Calculated properties

PBE0-D3(BJ)/SMD//B3LYP-D4 run on aqueous cleavage of the Zn-O bond of Zn(OH)(H2O)2-OZn(OH)(H2O)2 (a cluster model of an oxide of In, Ga, Zn or Sn, such as IGZO or ITO) by water (helped by NH3), 3 more waters included explicitly, 1 mol dm⁻³ etchant, proceeds by hydrolysis (remark: this method missed its lab check; the metal has fewer neighbors than in many solids, so may react far more easily than its film; the metal may hold too few waters; ωB97M-V's barriers on metals are below measured ones; forms with a further bridge, which can be much lower, were left out) finished: Gibbs free energy of activation ΔG‡ at 25 °C for the greatest climb from the reactants or any previously reached minimum (whether or not on the path) = 71.4 kJ/mol, log10(k_Eyring/s⁻¹) per bond at 25 °C with 1 mol/L etchant = 0.3
ωB97M-V/C-PCM//B3LYP-D4 run on reaction of SiH2(NH2)-NHSiH3 (H-rich nitride or polysilazane model cluster) with liquid water to break the Si–N bond with the aid of H3PO4, 3 additional explicit waters, etchant concentration 1 mol/L, associative mechanism, alternative to the lowest-energy path located (remark: this method missed its lab check; rough, as a constrained structure stands in for a saddle; ωB97M-V's Si-N barriers are far below those from measured etch rates) finished: activation free energy at 25 °C (largest rise from the reactants or any earlier minimum) = 25.8 kJ/mol
ωB97M-V/C-PCM//B3LYP-D4 run on attack by two HF(aq) on the SiN_x model cluster Si(NH2)3-N(SiH3)2 with rupture of the Si–N bond, 3 extra explicit H2O, [preassociated etchant] = 1 M, associative alternative to the lowest-energy path found (remark: this method missed its lab check; ωB97M-V's Si-N barriers are far below those from measured etch rates) finished: activation free energy at 25 °C (largest rise from the reactants or any earlier minimum) = 100.8 kJ/mol
PBE0-D3(BJ)/SMD//B3LYP-D4 run on HCl-mediated Si–N bond cleavage in the SiF3-NHSiH3 cluster model of SiN_x in water, 3 extra explicit H2O, [preassociated etchant] = 1 M, associative alternative to the lowest-energy path found (remark: this method missed its lab check; ωB97M-V's Si-N barriers are far below those from measured etch rates) finished: activation free energy at 25 °C (largest rise from the reactants or any earlier minimum) = 62.5 kJ/mol
PBE0-D3(BJ)/SMD//B3LYP-D4 run on Si–O bond cleavage by HF in the low-k organosilicate cluster model Si(CH3)3-OH in aqueous solution, direct reaction in 1 M etchant without forming an adduct, 3 extra explicit solvent waters (remark: this method missed its lab check) finished: activation free energy at 25 °C (largest rise from the reactants or any earlier minimum) = 100.5 kJ/mol, log10(k_Eyring/s⁻¹) per bond at 25 °C with 1 mol/L etchant = -4.8
r²SCAN-D4/SMD//B3LYP-D4 run on aqueous In-Sb scission with HCl as the etching species (InCl2(H2O)-SbH2 cluster for InSb), via initial addition of the incoming ligand to the metal, 1 M etchant as a preformed complex, 3 added explicit waters (remark: this method missed its lab check; the metal has fewer neighbors than in many solids, so may react far more easily than its film; the metal may hold too few waters; ωB97M-V's barriers on metals are below measured ones) finished: activation free energy at 25 °C (largest rise from the reactants or any earlier minimum) = 78.2 kJ/mol, log10 k (Eyring, per bond, k in s⁻¹, 25 °C, 1 M preassociated etchant) = -0.9
ωB97M-V/C-PCM//B3LYP-D4 run on the aqueous oxidation of the Si-Si bond of Si(SiH3)(OH)F-SiH3 (a cluster model of silicon) by H2O2, 3 further explicit waters, etchant at 1 mol/L, multistep oxidation (remark: this method missed its lab check) finished: activation free energy at 25 °C (largest rise from the reactants or any earlier minimum) = 91.3 kJ/mol, log10(k_Eyring/s⁻¹) per bond at 25 °C with 1 mol/L etchant = -3.2
LC-ωPBE-D3(BJ)/SMD//B3LYP-D4 run on the aqueous cleavage of the Si-N bond of Si(NH2)2F-NHSiH3 (a cluster model of silicon nitride) by F⁻ with NH4⁺, 3 further explicit waters, etchant at 1 mol/L, its parts already together, associative path (remark: this method missed its lab check; probably overstates the barrier, as another protonated group would leave first; ωB97M-V's Si-N barriers are far below those from measured etch rates) finished: Gibbs free energy of activation ΔG‡ at 25 °C for the greatest climb from the reactants or any previously reached minimum (whether or not on the path) = 42.0 kJ/mol, log10 k (Eyring, per bond, k in s⁻¹, 25 °C, 1 M preassociated etchant) = 5.4
PBE0-D3(BJ)/SMD//B3LYP-D4 run on acid hydrolysis of the Si–O bond in the SiO2 cluster model Si(OSiH3)F2-OSiH3 by aqueous H3O⁺, explicit solvation by 3 further H2O, 1 mol dm⁻³ etchant, by an associative mechanism (remark: this method missed its lab check; probably too high, as the hydronium must stay beside the bond) finished: activation free energy at 25 °C (largest rise from the reactants or any earlier minimum) = 80.3 kJ/mol, log10(k_Eyring/s⁻¹) per bond at 25 °C with 1 mol/L etchant = -1.3
LC-ωPBE-D3(BJ)/SMD//B3LYP-D4 run on the aqueous cleavage of the Si-O bond of Si(CH(CH3)2)(OH)2-OSiH3 (a cluster model of a low-k film or a silane's monolayer) by OH⁻, 3 further explicit waters, etchant at 1 mol/L, associative path (remark: this method missed its lab check) finished: activation free energy at 25 °C (largest rise from the reactants or any earlier minimum) = 61.4 kJ/mol, log10(k_Eyring/s⁻¹) per bond at 25 °C with 1 mol/L etchant = 2.0
r²SCAN-D4/SMD//B3LYP-D4 run on Sn-O scission by H3PO4(aq) in Sn(CH3)(OH)2-OSn(OH)2CH3 (Sn-oxo resist cluster model), 3 additional explicit water molecules, 1 M etchant, alternative to the lowest pathway found, incoming group binds to the metal first (remark: this method missed its lab check; rough, as a constrained structure stands in for a saddle; the metal has fewer neighbors than in many solids, so may react far more easily than its film; the metal may hold too few waters; ωB97M-V's barriers on metals are below measured ones; forms with a further bridge, which can be much lower, were left out) finished: activation free energy at 25 °C (largest rise from the reactants or any earlier minimum) = 28.8 kJ/mol
ωB97M-V/C-PCM//B3LYP-D4 run on hydrolytic cleavage of the Ge-Ge bond of GeH(OH)2-GeH3 in liquid water (cluster model for Ge), microsolvated by 3 additional waters, in pure water, associative channel, not the lowest located (remark: this method missed its lab check; ωB97M-V's barriers for Ge and SiGe are far above those from measured etch rates) finished: activation free energy at 25 °C (largest rise from the reactants or any earlier minimum) = 149.4 kJ/mol
DLPNO-CCSD(T)/CBS//B3LYP-D4 plus ωB97M-V/SMD solvation run on the aqueous cleavage of the Si-B bond of Si(OH)3-BH3⁻ (a cluster model of boron-doped silicon) by HF2⁻, 3 further explicit waters, etchant at 1 mol/L, direct path with no adduct (remark: this method missed its lab check; continuum solvation is poor at so high a charge) finished: activation free energy at 25 °C (largest rise from the reactants or any earlier minimum) = 110.9 kJ/mol, log10(k_Eyring/s⁻¹) per bond at 25 °C with 1 mol/L etchant = -6.6
DLPNO-CCSD(T)/CBS//B3LYP-D4 plus ωB97M-V/SMD solvation run on oxidation of the Si-Si linkage in SiF3-SiH3 (a molecular model of silicon) in aqueous media with H2O2 as the oxidant, 3 additional explicit water molecules, 1 M etchant, stepwise oxidation (remark: this method missed its lab check) finished: activation free energy at 25 °C (largest rise from the reactants or any earlier minimum) = 65.4 kJ/mol, log10(k_Eyring/s⁻¹) per bond at 25 °C with 1 mol/L etchant = 1.3
ωB97M-V/SMD//B3LYP-D4 run on Si–Cl cleavage of Si(OH)3-Cl by F⁻ (in water), 3 additional explicit waters, etchant concentration 1 mol/L, direct mechanism with no adduct formation, alternative to the lowest-energy path located (remark: this method missed its lab check) finished: activation free energy at 25 °C (largest rise from the reactants or any earlier minimum) = 29.2 kJ/mol
ωB97M-V/C-PCM//B3LYP-D4 run on the aqueous oxidation of the Si-Sn bond of Si(OH)3-SnH3 (a cluster model of SiGeSn) by H2O2, 3 further explicit waters, etchant at 1 mol/L, an alternative to the lowest path found, multistep oxidation (remark: this method missed its lab check; probably too high, as this functional overestimates saddles with a long O-O bond) finished: activation free energy at 25 °C (largest rise from the reactants or any earlier minimum) = 99.1 kJ/mol
ωB97M-V/C-PCM//B3LYP-D4 run on aqueous cleavage of the Si-H bond of Si(SiH3)(PH2)(OH)-H (a cluster model of silicon with phosphorus) by water, 3 additional explicit water molecules, pure water, associative mechanism (remark: this method missed its lab check) finished: activation free energy at 25 °C (largest rise from the reactants or any earlier minimum) = 107.0 kJ/mol, log10 of the reaction rate per bond in 1/s from the Eyring equation for pure water at 25 °C = -6.0
ωB97M-V/SMD//B3LYP-D4 run on aqueous cleavage of the Si-Cl bond of Si(OSiH3)3-Cl (a cluster model of SiO2 with leftover Cl) by water (helped by HF), 3 additional explicit waters, etchant concentration 1 mol/L, direct mechanism with no adduct formation, alternative to the lowest-energy path located (remark: this method missed its lab check) finished: activation free energy at 25 °C (largest rise from the reactants or any earlier minimum) = 59.7 kJ/mol
PBE0-D3(BJ)/SMD//B3LYP-D4 run on Zn-O bond cleavage in Zn(OH)(H2O)2-OZn(OH)(H2O)2 (a cluster model for In, Ga, Zn or Sn oxides such as IGZO or ITO) by HF2⁻ in aqueous solution, 1 M etchant, 3 more waters treated explicitly, bond from the metal to the incoming group forms first (remark: this method missed its lab check; the metal has fewer neighbors than in many solids, so may react far more easily than its film; the metal may hold too few waters; ωB97M-V's barriers on metals are below measured ones; forms with a further bridge, which can be much lower, were left out) finished: Gibbs free energy of activation ΔG‡ at 25 °C for the greatest climb from the reactants or any previously reached minimum (whether or not on the path) = 45.6 kJ/mol, log10(k_Eyring/s⁻¹) per bond at 25 °C with 1 mol/L etchant = 4.8
PBE0-D3(BJ)/SMD//B3LYP-D4 run on reaction of HF2⁻(aq) with the low-k SiOCH model cluster Si(CH3)3-CH3 that cleaves the Si–C bond, 3 additional explicit waters, etchant concentration 1 mol/L, direct mechanism with no adduct formation, alternative to the lowest-energy path located (remark: this method missed its lab check) finished: activation free energy at 25 °C (largest rise from the reactants or any earlier minimum) = 209.7 kJ/mol
PBE0-D3(BJ)/SMD//B3LYP-D4 run on aqueous cleavage of the Si-O bond of Si(OH)2-O in the ring Si(OH)2O(SiH2O)4 (a cluster model of SiO2) by HF2⁻, explicit solvation by 3 further H2O, 1 mol dm⁻³ etchant, by an associative mechanism (remark: this method missed its lab check) finished: activation free energy at 25 °C (largest rise from the reactants or any earlier minimum) = 52.3 kJ/mol, log10(k_Eyring/s⁻¹) per bond at 25 °C with 1 mol/L etchant = 3.6
DLPNO-CCSD(T)/CBS//B3LYP-D4 plus ωB97M-V/SMD solvation run on aqueous cleavage of the Si-Si bond of SiH(OSiH3)2-SiH3 (a cluster model of silicon's native oxide) by F⁻, explicit solvation by 3 further H2O, 1 mol dm⁻³ etchant, by an associative mechanism (remark: this method missed its lab check; B3LYP-D4 and ωB97M-V disagree, so the saddle may be misplaced) finished: activation free energy at 25 °C (largest rise from the reactants or any earlier minimum) = 63.1 kJ/mol, log10(k_Eyring/s⁻¹) per bond at 25 °C with 1 mol/L etchant = 1.7
PBE0-D3(BJ)/SMD//B3LYP-D4 run on Si–N bond cleavage in Si(CH3)(NH2)2-NHSiH3 (a cluster model of SiCN) by OH⁻ in aqueous solution, 3 additional explicit waters, etchant concentration 1 mol/L, associative mechanism, alternative to the lowest-energy path located (remark: this method missed its lab check; ωB97M-V's Si-N barriers are far below those from measured etch rates) finished: activation free energy at 25 °C (largest rise from the reactants or any earlier minimum) = 75.1 kJ/mol
PBE0-D3(BJ)/SMD//B3LYP-D4 run on the aqueous cleavage of the Ge-Si bond of GeH2(OH)-SiH3 (a cluster model of SiGe) by HF, 3 further explicit waters, etchant at 1 mol/L, direct path with no adduct (remark: this method missed its lab check; ωB97M-V's barriers for Ge and SiGe are far above those from measured etch rates) finished: activation free energy at 25 °C (largest rise from the reactants or any earlier minimum) = 146.4 kJ/mol, log10(k_Eyring/s⁻¹) per bond at 25 °C with 1 mol/L etchant = -12.9
ωB97M-V/C-PCM//B3LYP-D4 run on Si–O bond cleavage in SiF3-OSiH3 (a cluster model of SiO2) by HF2⁻ in aqueous solution, explicit solvation by 3 further H2O, 1 mol dm⁻³ etchant, by an associative mechanism (remark: this method missed its lab check; rough, as its top isn't a saddle) finished: activation free energy at 25 °C (largest rise from the reactants or any earlier minimum) = 28.1 kJ/mol, log10(k_Eyring/s⁻¹) per bond at 25 °C with 1 mol/L etchant = 7.9
ωB97M-V/SMD//B3LYP-D4 run on Si–Si oxidation reaction between the HO2⁻ anion and the SiH2(OH)–Si(OH)3 molecular cluster model of silicon in water, 3 additional explicit water molecules, 1 M etchant, stepwise oxidation (remark: this method missed its lab check) finished: activation free energy at 25 °C (largest rise from the reactants or any earlier minimum) = 32.9 kJ/mol, log10(k_Eyring/s⁻¹) per bond at 25 °C with 1 mol/L etchant = 7.0
r²SCAN-D4/SMD//B3LYP-D4 run on bond-cleaving attack of water, assisted by ethylenediamine (en), on the Si–N bond of the Si3N4 cluster model Si(NH2)2F-NHSiH3 in the aqueous phase, 3 extra explicit H2O, [etchant] = 1 M, second alternative to the lowest path found, associative (remark: this method missed its lab check; ωB97M-V's Si-N barriers are far below those from measured etch rates) finished: activation free energy at 25 °C (largest rise from the reactants or any earlier minimum) = 57.9 kJ/mol
ωB97M-V/SMD//B3LYP-D4 run on Ge–Si bond cleavage in Ge(GeH3)(SiH3)(OH)-SiH3 (a cluster model of SiGe) by HF2⁻ in aqueous solution, direct reaction in 1 M etchant without forming an adduct, 3 extra explicit solvent waters (remark: this method missed its lab check; rough, as its top isn't a saddle; ωB97M-V's barriers for Ge and SiGe are far above those from measured etch rates) finished: activation free energy at 25 °C (largest rise from the reactants or any earlier minimum) = 142.7 kJ/mol, log10(k_Eyring/s⁻¹) per bond at 25 °C with 1 mol/L etchant = -12.2, log10 k_Eyring (second order, per bond, k in L mol⁻¹ s⁻¹, dilute limit, 25 °C) = -12.2
LC-ωPBE-D3(BJ)/SMD//B3LYP-D4 run on aqueous-phase Si–O bond scission by HF + H3O⁺ in the SiO2 model cluster Si(OH)F2-OSiH3, 3 additional explicit water molecules, 1 M preassociated etchant, associative pathway (remark: this method missed its lab check) finished: activation free energy at 25 °C (largest rise from the reactants or any earlier minimum) = 53.3 kJ/mol, log10 k (Eyring, per bond, k in s⁻¹, 25 °C, 1 M preassociated etchant) = 3.5
LC-ωPBE-D3(BJ)/SMD//B3LYP-D4 run on the aqueous oxidation of the Ga-Sb bond of Ga(OH)2(H2O)-SbH2 (a cluster model of GaSb) by H2O2, 3 further explicit waters, etchant at 1 mol/L, multistep oxidation (remark: this method missed its lab check; B3LYP-D4 and ωB97M-V disagree, so the saddle may be misplaced; the metal has fewer neighbors than in many solids, so may react far more easily than its film; the metal may hold too few waters; ωB97M-V's barriers on metals are below measured ones) finished: activation free energy at 25 °C (largest rise from the reactants or any earlier minimum) = 131.2 kJ/mol, log10(k_Eyring/s⁻¹) per bond at 25 °C with 1 mol/L etchant = -10.2
PBE0-D3(BJ)/SMD//B3LYP-D4 run on aqueous cleavage of the Si-O bond of Si(OH)2-O in the ring Si(OH)2O(SiH2O)3 (a cluster model of SiO2) by water (helped by H3PO4), explicit solvation by 3 further H2O, 1 mol dm⁻³ etchant, by an associative mechanism (remark: this method missed its lab check) finished: activation free energy at 25 °C (largest rise from the reactants or any earlier minimum) = 94.5 kJ/mol, log10(k_Eyring/s⁻¹) per bond at 25 °C with 1 mol/L etchant = -3.8
LC-ωPBE-D3(BJ)/SMD//B3LYP-D4 run on aqueous cleavage of the Si-O bond of Si(OH)2-O in the ring Si(OH)2O(SiH2O)2 (a cluster model of strained SiO2) by acid hydrolysis with H3O⁺, explicit solvation by 3 further H2O, 1 mol dm⁻³ etchant, by an associative mechanism (remark: this method missed its lab check; probably too high, as the hydronium must stay beside the bond) finished: activation free energy at 25 °C (largest rise from the reactants or any earlier minimum) = 95.7 kJ/mol, log10(k_Eyring/s⁻¹) per bond at 25 °C with 1 mol/L etchant = -4.0